Relaxed structures from a DFT study of these cases:
- HfCl4 adsorbed on a full inhibitor layer of CF3C2H4SH (bound by CF3C2H4SH + OH* → C3H4SF3* + H2O; 3.3 per nm²) on amorphous HfO2 with 6.7 OH per nm²
- the reaction O-H* + HfCl4 → O-HfCl3* + HCl at a full inhibitor layer of CF3C2H4SH (bound by CF3C2H4SH + OH* → C3H4SF3* + H2O; 3.3 per nm²) on amorphous HfO2 with 6.7 OH per nm²
- the reaction HfCl4 → HfCl3* + Cl* at a full inhibitor layer of CF3C2H4SH (bound by CF3C2H4SH + OH* → C3H4SF3* + H2O; 3.3 per nm²) on amorphous HfO2 with 6.7 OH per nm²
- the reaction [C3H4F3S]* + HfCl4 → Cl* + [C3H4F3S]HfCl3 at a full inhibitor layer of CF3C2H4SH (bound by CF3C2H4SH + OH* → C3H4SF3* + H2O; 3.3 per nm²) on amorphous HfO2 with 6.7 OH per nm²
- HfCl4 adsorbed on a full inhibitor layer of CF3C2H4SH (bound by CF3C2H4SH + OH* → C3H4SF3* + H2O; 3.3 per nm²), less one molecule per cell, on amorphous HfO2 with 6.7 OH per nm²
- the reaction O-H* + HfCl4 → O-HfCl3* + HCl at a full inhibitor layer of CF3C2H4SH (bound by CF3C2H4SH + OH* → C3H4SF3* + H2O; 3.3 per nm²), less one molecule per cell, on amorphous HfO2 with 6.7 OH per nm²
- the reaction [C3H4F3S]* + HfCl4 → Cl* + [C3H4F3S]HfCl3 at a full inhibitor layer of CF3C2H4SH (bound by CF3C2H4SH + OH* → C3H4SF3* + H2O; 3.3 per nm²), less one molecule per cell, on amorphous HfO2 with 6.7 OH per nm²

They can include metastable forms and reference structures, such as a clean host or a free molecule. Learned potentials proposed many of the starting structures, and made any amorphous part.

A slab (C9Cl3F9H22Hf29O60S3), relaxed in r2SCAN+rVV10 with the first 49 atoms held:
135
Lattice="11.0452 0 0 -0.3012 10.8186 0 0 0 30" pbc="T T F"
H 3.936 6.808 6
O 4.147 7.473 6.655
H 0.503 1.544 7.021
H 2.618 3.776 7.005
O 1.034 0.885 7.479
O 1.971 3.436 7.627
H 6.892 8.544 7.691
O 1.544 9.102 7.87
O 9.528 8.735 8.066
Hf 3.057 7.979 8.209
H 4.377 10.627 8.22
O 2.018 6.307 8.3
O 4.565 9.685 8.312
O 6.901 8.257 8.61
Hf -0.088 9.996 8.559
O 10.165 4.413 8.75
Hf 2.333 1.742 8.914
O 4.261 1.958 8.916
Hf 1.026 4.792 8.981
H 6.879 6.044 8.958
O 9.872 0.572 9.287
O 6.962 5.309 9.578
O 7.571 2.533 9.751
Hf 8.725 8.243 9.782
O 1.72 0.124 9.932
Hf 5.617 9.168 10.042
O 1.548 3.061 10.13
Hf 8.717 4.309 10.109
O 3.958 7.954 10.117
Hf 5.618 2.347 10.356
O 9.403 6.454 10.389
O 10.53 9.066 10.431
O 5.564 0.263 10.567
Hf 8.797 1.012 10.78
O 7.66 9.826 10.836
O 0.983 5.385 10.872
O 5.046 4.194 10.951
O 6.887 7.56 10.973
O 9.74 2.813 11.216
Hf 6.206 5.764 11.69
O 1.466 8.172 11.661
Hf 0.733 10.249 11.7
Hf -0.152 6.857 11.828
Hf 0.517 3.438 11.92
O 7.726 4.499 11.956
O 4.279 2.079 12.061
O 6.846 1.814 12.203
Hf 3.387 7.977 12.179
O 5.192 9.052 12.168
O 9.973 0.187 12.254
O 1.009 1.498 12.354
O 4.176 6.148 12.355
O 10.273 5.034 12.599
O 2.805 10.19 12.592
Hf 5.131 0.316 12.683
Hf 7.376 8.71 12.739
Hf 4.028 3.964 12.808
O 9.394 8.118 12.804
O 2.041 4.13 13.181
O 6.813 6.866 13.404
O 6.668 10.449 13.535
Hf 7.389 3.178 13.59
O 5.779 4.38 13.619
O 0.43 9.895 13.711
O 0.396 6.847 13.899
Hf 10.774 1.074 13.986
O -0.031 3.147 14.227
O 8.837 1.79 14.283
O 3.047 8.076 14.264
O 3.784 2.771 14.545
Hf 10.274 5.124 14.578
O 4.422 0.147 14.656
Hf 10.135 8.608 14.748
Hf 2.227 10.079 14.739
O 8.275 4.736 14.821
O 7.886 8.699 14.925
O 6.465 1.906 15.034
O 1.557 1.175 15.063
Hf 1.912 3.322 15.128
Hf 7.88 0.242 15.157
H 4.874 7.453 15.218
Hf 7.501 6.652 15.278
O 9.574 10.531 15.326
O 3.301 5.217 15.38
Hf 1.9 6.814 15.396
O 9.52 6.824 15.6
O 0.818 5.031 15.83
O 0.92 8.591 15.82
O 5.466 7.014 15.857
Hf 4.635 1.71 15.993
H 6.367 3.572 16.588
O 5.425 3.566 16.784
O 2.953 2.841 16.928
Hf 4.509 5.452 16.93
H 8.112 3.848 17.186
O 2.994 7.015 17.158
S 3.002 10.471 17.25
H 0.951 0.189 17.268
F 10.426 2.959 17.292
S 6.715 0.467 17.413
H 9.963 5.516 17.746
H 3.077 7.81 17.699
H 5.552 9.065 17.74
H 2.592 2.634 17.796
S 7.083 5.959 17.755
C 1.371 10.758 18.046
C 8.088 4.466 18.087
F 9.727 9.574 18.087
H 1.06 8.626 18.186
C 6.205 9.713 18.325
H 7.184 9.242 18.416
C 10.392 3.597 18.506
C 9.521 4.825 18.468
H 1.759 0.786 18.728
F 0.628 3.893 18.805
O 3.981 5.06 18.817
C 0.939 9.511 18.812
H 7.598 3.91 18.886
C 10.528 9.549 19.187
F 9.973 2.686 19.392
H 9.564 5.296 19.452
H 4.696 10.598 19.59
F 4.331 7.99 19.683
H 1.519 9.379 19.729
C 5.601 9.997 19.692
F 10.169 8.459 19.891
F 10.201 10.627 19.92
H 6.302 10.542 20.327
Cl 3.317 2.174 20.389
C 5.214 8.736 20.412
Hf 4.006 4.42 20.556
F 6.263 7.935 20.662
Cl 6.201 4.487 21.332
F 4.614 8.996 21.582
Cl 2.54 5.693 21.837

A slab (C9Cl4F9H23Hf29O60S3), relaxed in r2SCAN+rVV10 with the first 49 atoms held:
137
Lattice="11.0452 0 0 -0.3012 10.8186 0 0 0 30" pbc="T T F"
H 3.936 6.808 6
O 4.147 7.473 6.655
H 0.503 1.544 7.021
H 2.618 3.776 7.005
O 1.034 0.885 7.479
O 1.971 3.436 7.627
H 6.892 8.544 7.691
O 1.544 9.102 7.87
O 9.528 8.735 8.066
Hf 3.057 7.979 8.209
H 4.377 10.627 8.22
O 2.018 6.307 8.3
O 4.565 9.685 8.312
O 6.901 8.257 8.61
Hf -0.088 9.996 8.559
O 10.165 4.413 8.75
Hf 2.333 1.742 8.914
O 4.261 1.958 8.916
Hf 1.026 4.792 8.981
H 6.879 6.044 8.958
O 9.872 0.572 9.287
O 6.962 5.309 9.578
O 7.571 2.533 9.751
Hf 8.725 8.243 9.782
O 1.72 0.124 9.932
Hf 5.617 9.168 10.042
O 1.548 3.061 10.13
Hf 8.717 4.309 10.109
O 3.958 7.954 10.117
Hf 5.618 2.347 10.356
O 9.403 6.454 10.389
O 10.53 9.066 10.431
O 5.564 0.263 10.567
Hf 8.797 1.012 10.78
O 7.66 9.826 10.836
O 0.983 5.385 10.872
O 5.046 4.194 10.951
O 6.887 7.56 10.973
O 9.74 2.813 11.216
Hf 6.206 5.764 11.69
O 1.466 8.172 11.661
Hf 0.733 10.249 11.7
Hf -0.152 6.857 11.828
Hf 0.517 3.438 11.92
O 7.726 4.499 11.956
O 4.279 2.079 12.061
O 6.846 1.814 12.203
Hf 3.387 7.977 12.179
O 5.192 9.052 12.168
O 9.977 0.19 12.251
O 1.019 1.499 12.358
O 4.171 6.148 12.358
O 10.27 5.035 12.588
O 2.804 10.184 12.593
Hf 5.132 0.314 12.684
Hf 7.369 8.71 12.743
Hf 4.028 3.962 12.799
O 9.388 8.117 12.797
O 2.048 4.162 13.197
O 6.798 6.869 13.411
O 6.659 10.448 13.547
Hf 7.377 3.181 13.598
O 5.774 4.391 13.604
O 0.425 9.897 13.709
O 0.387 6.846 13.898
Hf 10.769 1.072 13.984
O -0.024 3.145 14.191
O 8.832 1.786 14.282
O 3.042 8.07 14.267
O 4.406 0.168 14.647
O 3.781 2.804 14.561
Hf 10.267 5.123 14.566
Hf 10.13 8.601 14.741
Hf 2.218 10.073 14.738
O 8.273 4.738 14.799
O 7.888 8.699 14.922
O 6.45 1.929 15.039
O 1.546 1.171 15.076
Hf 1.908 3.318 15.122
Hf 7.892 0.237 15.163
Hf 7.49 6.644 15.281
H 4.911 7.562 15.298
O 9.575 10.527 15.332
Hf 1.897 6.805 15.396
O 3.315 5.231 15.555
O 9.509 6.82 15.593
O 0.808 5.014 15.818
O 0.907 8.59 15.813
O 5.488 7.09 15.925
Hf 4.646 1.716 15.998
O 5.247 3.634 16.85
H 6.208 3.621 16.867
O 2.815 2.649 16.985
F 10.266 2.721 16.983
H 8.009 3.692 17.037
Hf 4.487 5.618 17.1
O 2.898 7.088 17.178
S 3.091 10.41 17.222
S 6.749 0.594 17.39
H 2.254 1.992 17.412
H 1.118 0.337 17.527
H 9.967 5.23 17.672
S 7.146 5.845 17.738
H 2.988 7.925 17.655
C 8.037 4.268 17.968
H 0.979 8.685 18.148
H 3.092 3.723 18.171
C 1.578 10.757 18.206
C 10.278 3.234 18.261
C 9.492 4.511 18.344
H 5.44 9.509 18.444
F 9.826 9.998 18.41
H 7.21 9.423 18.483
F 0.527 3.418 18.564
O 3.392 4.578 18.592
C 6.35 10.076 18.635
H 7.523 3.706 18.75
C 1.049 9.493 18.876
H 2.132 0.683 18.967
F 9.804 2.268 19.053
H 9.585 4.898 19.361
C 10.7 9.69 19.409
Cl 4.63 6.968 19.508
F 5.209 1.642 19.727
H 1.689 9.18 19.704
F 10.231 8.573 19.992
C 6.375 10.608 20.061
H 7.528 0.453 20.224
F 10.618 10.683 20.309
F 4.022 10.582 20.352
C 5.429 0.53 20.475
Hf 3.376 4.996 20.574
H 6.47 9.762 20.748
Cl 2.383 2.897 20.97
Cl 1.66 6.387 21.315
F 5.502 0.926 21.75
Cl 5.217 4.687 21.968

A slab (C9F9H23Hf28O60S3), relaxed in r2SCAN+rVV10 with the first 49 atoms held:
132
Lattice="11.0452 0 0 -0.3012 10.8186 0 0 0 30" pbc="T T F"
H 3.936 6.808 6
O 4.147 7.473 6.655
H 0.503 1.544 7.021
H 2.618 3.776 7.005
O 1.034 0.885 7.479
O 1.971 3.436 7.627
H 6.892 8.544 7.691
O 1.544 9.102 7.87
O 9.528 8.735 8.066
Hf 3.057 7.979 8.209
H 4.377 10.627 8.22
O 2.018 6.307 8.3
O 4.565 9.685 8.312
O 6.901 8.257 8.61
Hf -0.088 9.996 8.559
O 10.165 4.413 8.75
Hf 2.333 1.742 8.914
O 4.261 1.958 8.916
Hf 1.026 4.792 8.981
H 6.879 6.044 8.958
O 9.872 0.572 9.287
O 6.962 5.309 9.578
O 7.571 2.533 9.751
Hf 8.725 8.243 9.782
O 1.72 0.124 9.932
Hf 5.617 9.168 10.042
O 1.548 3.061 10.13
Hf 8.717 4.309 10.109
O 3.958 7.954 10.117
Hf 5.618 2.347 10.356
O 9.403 6.454 10.389
O 10.53 9.066 10.431
O 5.564 0.263 10.567
Hf 8.797 1.012 10.78
O 7.66 9.826 10.836
O 0.983 5.385 10.872
O 5.046 4.194 10.951
O 6.887 7.56 10.973
O 9.74 2.813 11.216
Hf 6.206 5.764 11.69
O 1.466 8.172 11.661
Hf 0.733 10.249 11.7
Hf -0.152 6.857 11.828
Hf 0.517 3.438 11.92
O 7.726 4.499 11.956
O 4.279 2.079 12.061
O 6.846 1.814 12.203
Hf 3.387 7.977 12.179
O 5.192 9.052 12.168
O 9.971 0.189 12.255
O 1.008 1.498 12.355
O 4.177 6.15 12.357
O 10.275 5.032 12.604
O 2.803 10.188 12.59
Hf 5.133 0.317 12.681
Hf 7.376 8.714 12.738
Hf 4.022 3.963 12.804
O 9.393 8.116 12.801
O 2.037 4.134 13.186
O 6.815 6.868 13.402
O 6.665 10.45 13.54
Hf 7.382 3.184 13.594
O 5.774 4.388 13.617
O 0.426 9.891 13.708
O 0.395 6.847 13.903
Hf 10.777 1.074 13.988
O -0.026 3.143 14.246
O 8.838 1.796 14.278
O 3.044 8.071 14.261
O 3.784 2.763 14.528
O 4.424 0.148 14.647
Hf 10.279 5.12 14.584
Hf 10.133 8.607 14.746
Hf 2.226 10.082 14.73
O 8.275 4.738 14.824
O 7.891 8.701 14.92
O 1.573 1.158 15.055
O 6.465 1.925 15.05
Hf 1.926 3.314 15.148
Hf 7.881 0.256 15.154
H 4.894 7.536 15.217
Hf 7.496 6.66 15.273
O 9.572 10.534 15.327
O 3.307 5.21 15.407
Hf 1.899 6.819 15.401
O 9.516 6.825 15.605
O 0.826 5.037 15.84
O 0.915 8.592 15.823
O 5.476 7.085 15.855
Hf 4.616 1.709 15.993
H 6.308 3.573 16.599
O 5.365 3.58 16.798
O 2.873 2.681 16.938
Hf 4.507 5.501 16.935
H 8.052 3.83 17.196
O 3.012 7.095 17.16
S 3.058 10.421 17.229
H 1.057 0.282 17.345
F 10.373 2.935 17.285
S 6.737 0.475 17.421
H 3.166 8.006 17.465
H 3.008 3.291 17.695
H 9.919 5.485 17.717
H 5.651 9.034 17.674
S 7.061 5.962 17.757
C 8.043 4.456 18.093
C 1.484 10.787 18.095
H 1.074 8.671 18.21
F 9.784 9.734 18.169
C 6.271 9.69 18.285
H 7.266 9.253 18.375
C 10.345 3.572 18.495
O 3.602 4.781 18.545
C 9.482 4.805 18.453
H 1.958 0.809 18.767
F 0.577 3.861 18.803
C 1.001 9.552 18.848
H 7.552 3.907 18.896
H 2.957 5.253 19.075
C 10.602 9.653 19.249
F 9.912 2.668 19.386
H 9.54 5.29 19.43
F 4.531 7.805 19.592
H 4.697 10.439 19.553
C 5.643 9.902 19.653
H 1.588 9.378 19.754
F 10.204 8.567 19.947
F 10.34 10.731 20.01
C 5.341 8.602 20.345
H 6.301 10.479 20.305
F 6.446 7.887 20.612
F 4.699 8.8 21.511

A slab (C9Cl4F9H23Hf29O60S3), relaxed in r2SCAN+rVV10 with the first 49 atoms held:
137
Lattice="11.0452 0 0 -0.3012 10.8186 0 0 0 30" pbc="T T F"
H 3.936 6.808 6
O 4.147 7.473 6.655
H 0.503 1.544 7.021
H 2.618 3.776 7.005
O 1.034 0.885 7.479
O 1.971 3.436 7.627
H 6.892 8.544 7.691
O 1.544 9.102 7.87
O 9.528 8.735 8.066
Hf 3.057 7.979 8.209
H 4.377 10.627 8.22
O 2.018 6.307 8.3
O 4.565 9.685 8.312
O 6.901 8.257 8.61
Hf -0.088 9.996 8.559
O 10.165 4.413 8.75
Hf 2.333 1.742 8.914
O 4.261 1.958 8.916
Hf 1.026 4.792 8.981
H 6.879 6.044 8.958
O 9.872 0.572 9.287
O 6.962 5.309 9.578
O 7.571 2.533 9.751
Hf 8.725 8.243 9.782
O 1.72 0.124 9.932
Hf 5.617 9.168 10.042
O 1.548 3.061 10.13
Hf 8.717 4.309 10.109
O 3.958 7.954 10.117
Hf 5.618 2.347 10.356
O 9.403 6.454 10.389
O 10.53 9.066 10.431
O 5.564 0.263 10.567
Hf 8.797 1.012 10.78
O 7.66 9.826 10.836
O 0.983 5.385 10.872
O 5.046 4.194 10.951
O 6.887 7.56 10.973
O 9.74 2.813 11.216
Hf 6.206 5.764 11.69
O 1.466 8.172 11.661
Hf 0.733 10.249 11.7
Hf -0.152 6.857 11.828
Hf 0.517 3.438 11.92
O 7.726 4.499 11.956
O 4.279 2.079 12.061
O 6.846 1.814 12.203
Hf 3.387 7.977 12.179
O 5.192 9.052 12.168
O 9.968 0.19 12.255
O 1.01 1.497 12.35
O 4.179 6.153 12.357
O 10.268 5.034 12.591
O 2.802 10.185 12.592
Hf 5.135 0.319 12.686
Hf 7.375 8.713 12.743
Hf 4.015 3.965 12.792
O 9.383 8.118 12.802
O 2.038 4.16 13.195
O 6.819 6.864 13.428
O 6.666 10.445 13.549
Hf 7.363 3.187 13.599
O 5.767 4.399 13.593
O 0.418 9.886 13.704
O 0.378 6.847 13.899
Hf 10.771 1.069 13.982
O -0.031 3.14 14.211
O 8.832 1.8 14.284
O 3.042 8.063 14.258
O 3.781 2.797 14.528
O 4.413 0.168 14.644
Hf 10.271 5.12 14.568
Hf 10.129 8.602 14.749
Hf 2.223 10.081 14.731
O 8.266 4.742 14.818
O 7.877 8.681 14.941
O 1.568 1.147 15.037
O 6.442 1.926 15.02
Hf 7.881 0.273 15.16
Hf 1.913 3.299 15.151
Hf 7.489 6.649 15.287
O 9.56 10.528 15.325
Hf 1.897 6.81 15.386
H 4.967 7.445 15.377
O 3.305 5.223 15.524
O 9.51 6.816 15.606
O 0.811 5.02 15.821
O 0.907 8.592 15.812
Hf 4.612 1.737 15.991
O 5.543 6.988 16.015
O 2.843 2.616 16.91
O 5.308 3.629 16.857
H 8.251 3.774 16.925
F 10.649 2.579 17.064
H 6.23 3.546 17.119
Hf 4.4 5.517 17.121
O 2.922 7.131 17.155
S 3.131 10.404 17.219
S 6.793 0.706 17.418
H 1.161 0.327 17.456
H 3.083 8.039 17.465
H 10.289 5.078 17.641
H 2.926 3.233 17.678
C 8.318 4.187 17.935
S 7.346 5.742 17.956
H 1.089 8.666 18.119
H 6.976 9.319 18.243
C 1.599 10.759 18.16
C 10.519 3.099 18.328
C 9.772 4.4 18.322
F 9.868 9.866 18.343
O 3.29 4.638 18.508
H 7.84 3.497 18.632
C 6.458 10.188 18.649
F 0.716 3.241 18.812
C 1.108 9.486 18.837
H 5.411 9.923 18.795
H 2.122 0.724 18.883
F 9.91 2.15 19.055
H 2.692 5.006 19.159
H 9.844 4.814 19.327
Cl 4.865 7.199 19.303
C 10.748 9.603 19.348
H 1.747 9.205 19.678
H 8.475 0.002 19.821
F 10.332 8.46 19.926
C 7.107 10.643 19.948
H 6.954 0.749 20.311
F 10.594 10.585 20.258
Cl 5.917 3.755 20.486
Hf 6.576 5.98 20.592
F 7.37 8.361 20.596
C 6.926 9.627 21.036
Cl 8.793 5.799 21.321
F 5.652 9.467 21.389
F 7.635 9.886 22.126
Cl 5.568 6.512 22.613

A slab (C6ClF6H19Hf28O60S2), relaxed in r2SCAN+rVV10 with the first 49 atoms held:
122
Lattice="11.0452 0 0 -0.3012 10.8186 0 0 0 30" pbc="T T F"
H 3.936 6.808 6
O 4.147 7.473 6.655
H 0.503 1.544 7.021
H 2.618 3.776 7.005
O 1.034 0.885 7.479
O 1.971 3.436 7.627
H 6.892 8.544 7.691
O 1.544 9.102 7.87
O 9.528 8.735 8.066
Hf 3.057 7.979 8.209
H 4.377 10.627 8.22
O 2.018 6.307 8.3
O 4.565 9.685 8.312
O 6.901 8.257 8.61
Hf -0.088 9.996 8.559
O 10.165 4.413 8.75
Hf 2.333 1.742 8.914
O 4.261 1.958 8.916
Hf 1.026 4.792 8.981
H 6.879 6.044 8.958
O 9.872 0.572 9.287
O 6.962 5.309 9.578
O 7.571 2.533 9.751
Hf 8.725 8.243 9.782
O 1.72 0.124 9.932
Hf 5.617 9.168 10.042
O 1.548 3.061 10.13
Hf 8.717 4.309 10.109
O 3.958 7.954 10.117
Hf 5.618 2.347 10.356
O 9.403 6.454 10.389
O 10.53 9.066 10.431
O 5.564 0.263 10.567
Hf 8.797 1.012 10.78
O 7.66 9.826 10.836
O 0.983 5.385 10.872
O 5.046 4.194 10.951
O 6.887 7.56 10.973
O 9.74 2.813 11.216
Hf 6.206 5.764 11.69
O 1.466 8.172 11.661
Hf 0.733 10.249 11.7
Hf -0.152 6.857 11.828
Hf 0.517 3.438 11.92
O 7.726 4.499 11.956
O 4.279 2.079 12.061
O 6.846 1.814 12.203
Hf 3.387 7.977 12.179
O 5.192 9.052 12.168
O 9.975 0.19 12.254
O 1.009 1.501 12.358
O 4.183 6.154 12.363
O 10.282 5.033 12.612
O 2.804 10.186 12.592
Hf 5.138 0.32 12.684
Hf 7.382 8.714 12.735
Hf 4.022 3.961 12.798
O 9.397 8.125 12.796
O 2.04 4.137 13.187
O 6.846 6.86 13.398
O 6.669 10.447 13.532
Hf 7.379 3.188 13.6
O 5.772 4.395 13.606
O 0.428 9.894 13.71
O 0.386 6.853 13.913
Hf 10.779 1.074 13.989
O 8.841 1.798 14.274
O -0.025 3.142 14.261
O 3.028 8.061 14.261
O 3.793 2.778 14.532
O 4.422 0.158 14.646
Hf 10.27 5.128 14.597
Hf 10.126 8.606 14.745
Hf 2.228 10.089 14.733
O 8.269 4.745 14.809
O 7.883 8.695 14.919
O 6.461 1.913 15.023
Hf 7.881 0.259 15.147
O 1.576 1.163 15.059
Hf 1.931 3.322 15.147
H 4.865 7.397 15.068
Hf 7.481 6.652 15.272
O 9.57 10.532 15.33
O 3.288 5.209 15.436
Hf 1.878 6.831 15.42
O 9.501 6.832 15.608
O 0.817 5.03 15.849
O 5.445 7.037 15.763
O 0.907 8.602 15.833
Hf 4.641 1.727 15.99
O 5.382 3.607 16.809
O 2.882 2.696 16.941
H 6.341 3.61 16.904
Hf 4.494 5.523 16.934
O 3.018 7.122 17.158
S 3.089 10.434 17.225
H 1.138 0.415 17.402
S 6.762 0.487 17.415
H 3.169 8.035 17.459
H 5.694 9.032 17.613
H 3.021 3.297 17.702
Cl 7.043 5.926 17.713
C 1.86 0.045 18.131
H 0.933 8.799 18.205
C 6.32 9.674 18.233
H 7.321 9.246 18.292
F 9.783 10.118 18.412
O 3.603 4.824 18.561
H 2.097 0.859 18.815
C 1.013 9.654 18.878
H 3 5.317 19.12
C 10.678 9.915 19.413
F 4.614 7.738 19.52
C 5.72 9.836 19.62
H 4.766 10.364 19.56
H 1.652 9.381 19.721
F 10.216 8.879 20.137
F 10.927 0.188 20.201
C 5.452 8.509 20.274
H 6.386 10.401 20.275
F 6.567 7.79 20.465
F 4.855 8.657 21.469
